Simulation summary

non-crystalline Ga-Zn oxide of metal composition Ga:Zn = 1:1, H atom (neighbours Ga at 1.70 Å (which has 3 O), Ga at 1.75 Å (2 O); nearest O at 2.72 and 2.80 Å) at an O vacancy holding one H (charge 0; as H on metal; the missing O was bonded to 2 Ga and 1 Zn; nearest metals Ga at 1.6 Å, Ga at 1.9 Å, Zn at 2.5 Å, Zn at 3.0 Å and Zn at 3.3 Å) | HSE06 on r²SCAN geometries (remark: a learned potential made the glass; this form is never the stable one in HSE06) | net s spin on the atom (in its PAW sphere): 0.029 electrons
the reaction NO* → N* + O* on Si-terminated TaSi2(10-12) | harmonic transition-state theory on optB88-vdW//rev-vdW-DF2 (remark: the same calculation in rev-vdW-DF2 missed its lab check on barriers; the surface itself rearranges) | log10 of the forward rate constant in s⁻¹ (200 °C): 10.3 | log10 of the forward rate constant in s⁻¹ (300 °C): 10.8 | log10 of the forward rate constant in s⁻¹ (400 °C): 11.2 | log10 of the backward rate constant in s⁻¹ (300 °C, per site at unit coverages): -19.2